First-principles data

| compound | space group | system | expt. | method | result |
|---|---|---|---|---|---|
| lithium osmium calcium oxide LiOsCa$_2$O$_6$ | Fm$\bar{3}$m, cubic | P = 3 GPa | - | PBEsol | electronic density of states near the Fermi level (within about 0.2 eV) 0.405 states/eV per atom |
| Hg4SeSTe2 | P4/mmm, No. 123 | cell parameters taken from Pb4SeSTe2 | - | LDA | electronic density of states near the Fermi level (within about 0.2 eV) 0.655 states/eV per atom |
| ordered Ti$_{0.5}$Hf$_{0.5}$Ge | Cmmm, orthorhombic | P = 5 GPa | - | r2SCAN | electronic density of states near the Fermi level (within about 0.2 eV) 0.382 states/eV per atom |
| Al | - | - | shear modulus 26 GPa (bulk), Young's modulus 70 GPa (thin rod), C11 105.6 GPa (single crystal, 298 K), C12 60.41 GPa (single crystal, 298 K) | PBEsol | electronic density of states near the Fermi level (within about 0.2 eV) 0.391 states/eV per atom; average v$_F$ 14.95 10⁵ m/s; Hill-averaged shear modulus G$_H$ 34.67 GPa; aggregate Young's modulus Y (VRH) 91.31 GPa; second-order elastic constant C$_{11}$ 122.0 GPa; second-order elastic constant C$_{12}$ 63.49 GPa |
| cobalt gold nickel silicide CoAuNi$_2$Si$_4$ | Pm, monoclinic | - | - | PW91 | electronic density of states near the Fermi level (within about 0.2 eV) 0.326 states/eV per atom |
| B$_2$NAs | R3m, rhombohedral | constrained to the B$_2$NP lattice | - | PBE | electronic density of states near the Fermi level (within about 0.2 eV) 0.077 states/eV per atom |
| palladium silicide PdSi | F$\bar{4}$3m, cubic | - | - | PBE | electronic density of states near the Fermi level (within about 0.2 eV) 0.451 states/eV per atom; average v$_F$ 9.528 10⁵ m/s; relative energy vs. the P213 polymorph 326.4 meV per atom |
| nickel antimonide NiSb | F$\bar{4}$3m, cubic | - | - | LAK | electronic density of states near the Fermi level (within about 0.2 eV) 0.815 states/eV per atom; average v$_F$ 7.036 10⁵ m/s |
| bismuth arsenide BiAs | R3m, rhombohedral | constrained to the SbAs lattice | - | r2SCAN+rVV10 | electronic density of states near the Fermi level (within about 0.2 eV) 0.048 states/eV per atom |
| PtNiCu2Al4 | Pmmm | +1% biaxial strain in the (001) plane | - | r2SCAN | electronic density of states near the Fermi level (within about 0.2 eV) 0.228 states/eV per atom; strain energy E$_s$ 0.964 meV per atom; half-trace of the in-plane stress tensor (compression negative) 1.241 GPa |
| Ba-Zr-In compound BaZrIn$_6$ | P4/mmm, tetragonal | +2% strain along [001], no Poisson relaxation | - | LDA | electronic density of states near the Fermi level (within about 0.2 eV) 0.485 states/eV per atom |
| hcp Cu | P6$_3$/mmc, hexagonal | - | - | PBEsol | electronic density of states near the Fermi level (within about 0.2 eV) 0.322 states/eV per atom; average v$_F$ 10.04 10⁵ m/s |
| Fe-Co-Pd-Ni compound FeCoPdNi | Pmmm, orthorhombic | uniaxial strain ∥ [100]: -2% | - | PBEsol | electronic density of states near the Fermi level (within about 0.2 eV) 0.707 states/eV per atom; spin polarization near the Fermi level -59.34 %; maximum local spin moment 2.836 μB; strain energy E$_s$ 1.908 meV per atom; uniaxial stress (+ tensile, − compressive) -2.670 GPa |
| ordered TiTe$_{0.25}$S$_{0.75}$ | P$\bar{6}$m2, hexagonal | shear strain of +3% between the [1$\bar{1}$00] and [11$\bar{2}$0] directions | - | LDA | electronic density of states near the Fermi level (within about 0.2 eV) 0.657 states/eV per atom |
| Ag-In compound AgIn$_4$ | C2/m, monoclinic | constrained to the CuIn$_4$ lattice | - | WC | electronic density of states near the Fermi level (within about 0.2 eV) 0.427 states/eV per atom |
| MgGeSb$_2$ | R$\bar{3}$m, rhombohedral | - | - | PBEsol | electronic density of states near the Fermi level (within about 0.2 eV) 0.541 states/eV per atom; average v$_F$ 7.700 10⁵ m/s |